Simulation summary

Hf(cyclo[CCHCHCHCH])CpCl adsorbed on Hf/N-terminated HfN(100) was studied in rev-vdW-DF2, where its length of the Hf–Cl bond in the adsorbed state equals 2.50 Å.